Simulation summary

Task: estimate the r²SCAN result for Ni$_3$RhAl$_4$ (P4/mmm, tetragonal).
Answer: minimum Ni–Al interatomic distance 2.48 angstrom and minimum Rh–Al interatomic distance 2.56 angstrom

Task: estimate the r²SCAN result for Fe$_3$Co$_3$Ga$_2$ (Pmmm, orthorhombic).
Answer: electron occupation of the 4p subshell per gallium atom 2.7 and normalized first moment of the occupied Ga 4p projected density of states about E$_F$ -4.18 eV